Simulation summary

As measured, FeO(OH) (phase not stated) has a density of 4.37 g/cm³.
Q: What does r2SCAN+U give for FeO(OH) in Pmn21?
A: The mass density is 4.46 g/cm3.

Task: estimate the DFT (r2SCAN) result for RhOF in P2_1/c.
Answer: mass density 6.87 g/cm3, formation energy with respect to competing phases 24 meV atom⁻¹ and E_coh per atom 4.33 eV atom⁻¹

Experiment gives ZnSnP2 (I-42d) a density of 4.527 g/cm³ (chalcopyrite, X-ray).
Q: What does r2SCAN+rVV10 give for ordered chalcopyrite ZnSnP2?
A: The mass density is 4.57 g/cm3, the formation energy with respect to competing phases is -32 meV atom⁻¹ and the E_coh per atom is 3.33 eV atom⁻¹.

Task: estimate the r2SCAN+rVV10 result for KSiB5 in P4mm.
Answer: mass density 2.31 g/cm3 and E_coh per atom 5.43 eV atom⁻¹

Q: What does DFT (PBE) give for SrPt2Al in Cmcm?
A: The mass density is 9.70 g/cm3, the E_coh per atom is 4.89 eV atom⁻¹ and the density of states at the Fermi energy is 0.41 per eV per atom.

Task: estimate the DFT (r2SCAN) result for NaNpO2(BO3) in P6_3/mmc.
Answer: mass density 6.10 g/cm3, formation energy with respect to competing phases 65 meV atom⁻¹ and E_coh per atom 5.92 eV atom⁻¹

Task: estimate the r2SCAN+rVV10 result for KTcN2 in P4_12_12.
Answer: mass density 3.94 g/cm3, formation energy with respect to competing phases 2 meV atom⁻¹, E_coh per atom 4.61 eV atom⁻¹ and density of states at the Fermi energy 0.40 per eV per atom

Task: estimate the r2SCAN+D4 result for NbSiBr7 in P3.
Answer: mass density 3.96 g/cm3 and formation energy with respect to competing phases 26 meV atom⁻¹